DFT results

| Crystal | System | Functional | Remark | Equilibrium trap charge state with the Fermi level at E_v of Al0.25Ga0.75N [e] | Lowest-energy charge state with the Fermi level at the Al0.25Ga0.75N CBM [e] |
|---|---|---|---|---|---|
| Si DB (3 N back-bonds) with Sb on the Si site, Si3N4 on polar Al0.25Ga0.75N, near-interface | 5.1 Å deep in a-Si3N4 on N-face Al0.25Ga0.75N (000-1), interface 2 | DFT-HSE06 | one site in one model; shallow levels aren't counted; its depth differs with its charge | 2 | -2 |
| near-interface N vacancy complexed with 2 H atoms for SiO2 on the polar faces of Al0.25Ga0.75N | 1.3 Å inside Al0.25Ga0.75N from interface 1, where its (0001) metal face meets SiO2 | DFT-r2SCAN | one site in one model; shallow levels aren't counted; the passivant doesn't stay bonded at the defect; the defect moves or rebonds away from this site; includes a wider rearrangement of the stack; its depth differs with its charge | 3 | -1 |